Calculations on N on the B site next to interstitial H (N$_\text{B}$–H$_\text{i}$) in h-BN (at the measured lattice, charge 0, spin 1/2, about Cs symmetry, nucleus: B with 3 N at 1.42 to 1.46 Å, 2.92 Å from the atom with the most spin, mean of 2 alike) with DD-PBE0 on HSE06 geometries yield an isotropic ¹¹B hyperfine coupling constant of -0.23 MHz, a b(¹¹B) (A∥ = a + 2b) of 0.77 MHz, a boron-11 quadrupole coupling constant (QCC) of 3.77 MHz and a local spin population from Voronoi analysis of 0.005 electrons.